SrLaAgAu (Amm2) by DFT (r2SCAN) → field gradient's asymmetry (Ag) 0.29, field gradient Vzz (Au) 16.8 ×10²¹ V/m², field gradient's asymmetry (Au) 0.93
RbNbO₃ (P4mm), Ti atom occupying a Nb lattice site, at the defect's most favorable μ limit by r²SCAN with HSE06 band edges → formation energy with Fermi level at valence band top (charge 0) 1.32 eV, formation energy with Fermi level at valence band top (charge -1) 1.96 eV
Hf2ZrNiIr2Al3 (Amm2) by DFT (r2SCAN) → field gradient Vzz (Hf) 17.1 ×10²¹ V/m², quadrupole coupling size (Hf) 1395 MHz, highest NQR line (Hf) 299 MHz
GaAl₂P₃ (Cc) by DFT (r2SCAN) → rms displacement at 298 K (Ga, a) 0.084 Å, rms displacement at 298 K (Ga, b) 0.083 Å, rms displacement at 298 K (Ga, c) 0.083 Å, rms displacement at 298 K (Al, a) 0.083 Å, rms displacement at 298 K (Al, b) 0.082 Å, rms displacement at 298 K (Al, c) 0.083 Å
K₂CaCl₆ (C2/m) by r²SCAN+rVV10 shifted to the HSE06 gap → Abbe number 17
VFeCu (Cmcm) by DFT (r2SCAN) → Curie temperature 1230 K, mean field temperature 1730 K, Curie Weiss temperature -2280 K, magnon bandwidth 598 meV, spin wave stiffness 4800 meV Å², exchange stiffness 23 pJ/m
Y2Pd3AuGa4 (P-4m2), 197Au Mössbauer spectrum by DFT (r2SCAN) → quadrupole splitting (Au) 0.09 mm/s
BAsO₃ (P2₁/c) by r²SCAN+rVV10 → rms displacement at 298 K (O, a) 0.113 Å, rms displacement at 298 K (O, b) 0.117 Å, rms displacement at 298 K (O, c) 0.111 Å
SrAu2GaSn (I-4m2), 197Au Mössbauer spectrum by DFT (r2SCAN) → quadrupole splitting (Au) -1.18 mm/s, field gradient Vzz (Au) -9.95 ×10²¹ V/m², field gradient's asymmetry (Au) 0.85
Ti₄WPd₃ (P4/mmm) by r²SCAN+SOC → magnetic anisotropy constant -0.091 MJ/m³, magnetic anisotropy energy -0.036 meV per magnetic atom
B6C (R-3m) by HSE06+SOC → undoped Seebeck coefficient (300 K) -25 μV/K, undoped Seebeck coefficient (600 K) 1 μV/K, undoped Seebeck coefficient (900 K) -1 μV/K
ordered Mg₀.₅Hg₀.₅Se (Pmn2₁) by r²SCAN+rVV10 → rms displacement at 298 K (Se, a) 0.139 Å, rms displacement at 298 K (Se, b) 0.137 Å, rms displacement at 298 K (Se, c) 0.140 Å
ThCo₉Si₂ (I4₁/amd) by r²SCAN+SOC → orbital moments (spins along c, Th) -0.026 μB, orbital moments (spins along a, Th) -0.025 μB
Nb₂Co₂GaBi (I-42d) by HSE06+SOC → undoped Seebeck coefficient with scattering by density of states (600 K) 240 μV/K, undoped Seebeck coefficient with scattering by density of states (900 K) -157 μV/K
Y₂Au₆Al (P-3m1) by DFT (r2SCAN) → field gradient Vzz (Au) -4.95 ×10²¹ V/m², field gradient's asymmetry (Au) 0.83, quadrupole coupling size (Au) 65.5 MHz, highest NQR line (Au) 36.3 MHz
CdAlSbS (R3m), Cd vacancy by DD-RSH-CAM (remark: further charges may be stable) → transition level above valence band (-1/-2) 0.58 eV, transition level below conduction band (-1/-2) 0.67 eV